Calculated properties

crystal & system & theory & remark & energy relative to the wurtzite film [meV per formula unit] \\
\hline
B-doped layered hexagonal Al0.67Sc0.33N (8.33% of cation sites, layers held flat) & in-plane lattice fixed to that of wurtzite (0001) at +3% biaxial strain, one Al28Sc16B4N48 special quasirandom structure & DFT (LDA) & not checked against measurements & 79.8 \\
B-doped layered hexagonal AlN (16.7% of cation sites, layers held flat) & in-plane lattice fixed to that of wurtzite (0001) at +2% biaxial strain, one Al40B8N48 special quasirandom structure & r2SCAN+rVV10 & not checked against measurements & 285.2 \\
Gd-doped layered hexagonal AlN (8.33% of cation sites, layers held flat) & in-plane lattice fixed to that of wurtzite (0001) at -1% biaxial strain, one Al44Gd4N48 special quasirandom structure & r2SCAN+rVV10 & not checked against measurements & 500.7 \\
La-doped layered hexagonal AlN (16.7% of cation sites, layers held flat) & in-plane lattice fixed to that of wurtzite (0001) at 0% biaxial strain, one Al40La8N48 special quasirandom structure & HSE06 on r2SCAN+rVV10 geometries & not checked against measurements & 431.6 \\
Sc-doped layered hexagonal GaN (33.3% of cation sites, layers held flat) & in-plane lattice fixed to that of wurtzite (0001) at +1% biaxial strain, one Ga32Sc16N48 special quasirandom structure & DFT-r2SCAN & not checked against measurements & 272.6 \\
In-doped layered hexagonal GaN (33.3% of cation sites, layers held flat) & in-plane lattice fixed to that of wurtzite (0001) at +3% biaxial strain, one Ga32In16N48 special quasirandom structure & DFT-PBEsol & not checked against measurements & 366.5 \\
B-doped layered hexagonal Al0.75Sc0.25N (8.33% of cation sites, layers held flat) & in-plane lattice fixed to that of wurtzite (0001) at +1% biaxial strain, one Al32Sc12B4N48 special quasirandom structure & DFT-PBEsol & not checked against measurements & 138.8 \\
layered hexagonal (held flat) AlN with Lu on 8.33% of the cation sites & clamped to the wurtzite phase's (0001) plane at -2% biaxial strain, one quasi-random Al44Lu4N48 cell & HSE06 on r2SCAN+rVV10 geometries & not checked against measurements & 566.1 \\
Mg-doped layered hexagonal ZnO (66.7% of cation sites, layers held flat) & in-plane lattice fixed to that of wurtzite (0001) at +1% biaxial strain, one Mg32Zn16O48 special quasirandom structure & DFT-PBEsol & not checked against measurements & 83.5 \\
B-doped layered hexagonal AlN (4.17% of cation sites, layers held flat) & in-plane lattice fixed to that of wurtzite (0001) at -1% biaxial strain, one Al46B2N48 special quasirandom structure & r2SCAN+rVV10 & not checked against measurements & 498.9 \\
layered hexagonal AlN alloyed with Ca and Si (8.33% and 8.33% of the cation sublattice, respectively), flat layers imposed & in-plane lattice fixed to that of wurtzite (0001) at -2% biaxial strain, one Al40Ca4Si4N48 special quasirandom structure & DFT-r2SCAN & not checked against measurements & 630.3 \\
Mg-doped layered hexagonal ZnO (50% of cation sites, layers held flat) & in-plane lattice fixed to that of wurtzite (0001) at 0% biaxial strain, one Zn24Mg24O48 special quasirandom structure & r2SCAN+rVV10 & not checked against measurements & 170.8 \\
Gd-doped layered hexagonal AlN (33.3% of cation sites, layers held flat) & in-plane lattice fixed to that of wurtzite (0001) at +1% biaxial strain, one Al32Gd16N48 special quasirandom structure & r2SCAN+rVV10 & not checked against measurements & 327.1 \\
In-doped layered hexagonal AlN (33.3% of cation sites, layers held flat) & in-plane lattice fixed to that of wurtzite (0001) at -1% biaxial strain, one Al32In16N48 special quasirandom structure & DFT (LDA) & not checked against measurements & 584.1 \\
Sc-doped layered hexagonal GaN (16.7% of cation sites, layers held flat) & in-plane lattice fixed to that of wurtzite (0001) at +2% biaxial strain, one Ga40Sc8N48 special quasirandom structure & DFT-PBEsol & not checked against measurements & 325.6 \\
Y-doped layered hexagonal Al0.75Sc0.25N (16.7% of cation sites, layers held flat) & in-plane lattice fixed to that of wurtzite (0001) at -3% biaxial strain, one Al28Sc12Y8N48 special quasirandom structure & HSE06 on r2SCAN+rVV10 geometries & not checked against measurements & 420.9 \\
layered hexagonal (held flat) AlN with Lu on 16.7% of the cation sites & clamped to the wurtzite phase's (0001) plane at -3% biaxial strain, one quasi-random Al40Lu8N48 cell & HSE06 on r2SCAN+rVV10 geometries & not checked against measurements & 614.3 \\
layered hexagonal (held flat) ZnO with Mg on 16.7% of the cation sites & clamped to the wurtzite phase's (0001) plane at +1% biaxial strain, one quasi-random Zn40Mg8O48 cell & DFT-PBEsol & not checked against measurements & 173.6 \\
Sc-doped layered hexagonal AlN (25% of cation sites, layers held flat) & in-plane lattice fixed to that of wurtzite (0001) at +3% biaxial strain, one Al36Sc12N48 special quasirandom structure & HSE06 on r2SCAN+rVV10 geometries & not checked against measurements & 101.3 \\
La-doped layered hexagonal AlN (8.33% of cation sites, layers held flat) & in-plane lattice fixed to that of wurtzite (0001) at +2% biaxial strain, one Al44La4N48 special quasirandom structure & DFT-PBEsol & not checked against measurements & 283.2 \\
layered hexagonal (held flat) AlN with B on 8.33% of the cation sites & clamped to the wurtzite phase's (0001) plane at +1% biaxial strain, one quasi-random Al44B4N48 cell & HSE06 on r2SCAN+rVV10 geometries & not checked against measurements & 338.1 \\
Sc-doped layered hexagonal GaN (8.33% of cation sites, layers held flat) & in-plane lattice fixed to that of wurtzite (0001) at -1% biaxial strain, one Ga44Sc4N48 special quasirandom structure & DFT-r2SCAN & not checked against measurements & 557.5 \\
La-doped layered hexagonal GaN (33.3% of cation sites, layers held flat) & in-plane lattice fixed to that of wurtzite (0001) at +3% biaxial strain, one Ga32La16N48 special quasirandom structure & DFT-r2SCAN & not checked against measurements & 255.1 \\
layered hexagonal (held flat) GaN with Lu on 16.7% of the cation sites & clamped to the wurtzite phase's (0001) plane at -2% biaxial strain, one quasi-random Ga40Lu8N48 cell & HSE06 on r2SCAN+rVV10 geometries & not checked against measurements & 540.9 \\
Sc-doped layered hexagonal GaN (50% of cation sites, layers held flat) & in-plane lattice fixed to that of wurtzite (0001) at 0% biaxial strain, one Ga24Sc24N48 special quasirandom structure & DFT (LDA) & not checked against measurements & 146.3 \\
B-doped layered hexagonal GaN (16.7% of cation sites, layers held flat) & in-plane lattice fixed to that of wurtzite (0001) at +3% biaxial strain, one Ga40B8N48 special quasirandom structure & DFT-r2SCAN & not checked against measurements & 356.2 \\
layered hexagonal (held flat) ZnO with Mg on 33.3% of the cation sites & clamped to the wurtzite phase's (0001) plane at +1% biaxial strain, one quasi-random Zn32Mg16O48 cell & r2SCAN+rVV10 & not checked against measurements & 146.3 \\
Ga-doped layered hexagonal Al0.75Sc0.25N (16.7% of cation sites, layers held flat) & in-plane lattice fixed to that of wurtzite (0001) at +1% biaxial strain, one Al28Sc12Ga8N48 special quasirandom structure & DFT (LDA) & not checked against measurements & 228.9 \\
layered hexagonal (held flat) Al0.67Sc0.33N with B on 16.7% of the cation sites & clamped to the wurtzite phase's (0001) plane at -2% biaxial strain, one quasi-random Al24Sc16B8N48 cell & DFT-PBEsol & not checked against measurements & 221.8 \\
h-BN-like layered hexagonal ZnO (layers held flat) & epitaxially strained to the (0001) plane of the wurtzite phase at -3% biaxial strain & HSE06 on r2SCAN+rVV10 geometries & not checked against measurements & 489.0 \\
Sc-doped layered hexagonal GaN (41.7% of cation sites, layers held flat) & in-plane lattice fixed to that of wurtzite (0001) at +2% biaxial strain, one Ga28Sc20N48 special quasirandom structure & HSE06 on r2SCAN+rVV10 geometries & not checked against measurements & 168.1 \\
B-doped layered hexagonal GaN (4.17% of cation sites, layers held flat) & in-plane lattice fixed to that of wurtzite (0001) at 0% biaxial strain, one Ga46B2N48 special quasirandom structure & DFT (LDA) & not checked against measurements & 545.9 \\